Computed values

Formula; Symmetry; System; Functional; Remark; Result
beta-gallia; -; substitutional Rh impurity at the Ga site (Rh_{Ga}), charge +1, spin 1/2, on the Ga site with 6 O at a mean 2.00 Å, about Cs symmetry, nucleus: O with 3 Ga at 1.90 to 2.13 Å and 1 Rh at 1.98 Å, 1.98 Å from the atom with the most spin; HSE06; the sign means little, as η is near 1; "quadrupole coupling eQVzz/h of ¹⁷O 3.60 MHz; field-gradient asymmetry η 0.91"
α-Al2O3; R-3c; Hf on Al's site next to interstitial H, charge +1, spin 1/2, about C1 symmetry, nucleus: O with 1 H at 1.78 Å and 4 Al at 1.89 to 2.01 Å, 1.78 Å from the atom with the most spin; r2SCAN on HSE06 geometries; this charge is never the stable one; "quadrupole coupling eQVzz/h of ¹⁷O 1.52 MHz; net spin on the atom (in its Voronoi cell) 0.113 electrons"